Y₄N₂STe₂(010) (C2/m), 7.9 Å slab; HSE06; surface energy σ 1.0 J/m2
Ga₃P₂As(010) (Cc), 5.8 Å slab; PBEsol; surface energy σ 0.8 J/m2